Crystal & Case & Functional & Shortest interfacial In-Cu bond, adsorbate In to substrate Cu [Å] & Shortest interfacial N-Cu bond, adsorbate N to substrate Cu [Å] & Largest change in In-N bond length on adsorption [Å] & Largest change in C-N bond length on adsorption [Å] \\
\hline
In(NMe2)3 adsorbed on bare Cu(111) & adsorbed without dissociation, 0.67/nm² & r2SCAN+rVV10 & 2.44 & 2.13 & 0.182 & 0.021 \\